Computed values

When Sb substituting for Te (next to 3 Cd and 1 Zn) in CdZnTe2 (R3m) (1 in 14) is calculated with GGA-PBE, the lattice constant a is 4.497 Å, the lattice constant c is 22.42 Å, the mean distance from the doped site to its 4 nearest neighbours is 2.728 Å and the change in volume per atom is -0.259 %.

When Ti$_{\mathrm{Zr}}$ (q = 0) (next to 6 Pt, 5 Si, 2 Ti and 2 Zr) in monoclinic Zr$_{3}$TiPt$_{4}$Si$_{4}$ (Pm, no. 6) (24-atom cell, from the pure elements) is calculated with PET-MAD-S 1.6 (machine-learned potential), the formation energy is 0.51 eV.